First-principles data

When Ge_Al in orthorhombic AlMnF5 in Cmcm (1 in 6) is calculated with optPBE-vdW, the maximum spin magnetic moment on a single atom is 4.581 Bohr magnetons.